Ti2NbSb (titanium niobium antimonide) (space group #40), -1.5% equibiaxial strain in (001) by LAK → density of states within about 0.2 eV of the Fermi energy 1.160 states/eV per atom